When a 4-atom Co cluster on bare hexagonal La2O3(0001) (lowest-energy structure found, unreacted with the surface) is calculated with HSE06+D3(BJ)//r2SCAN+rVV10 (remark: the same calculation in r2SCAN+rVV10 missed its lab check), the energy gain per atom on clustering of isolated adatoms (positive if clustering is favorable) is 0.84 eV, the binding energy per atom relative to free atoms (positive = bound) is 2.21 eV and the E_2 + E_2 − E_N (adsorbed clusters, N the total number of atoms) is 1.49 eV.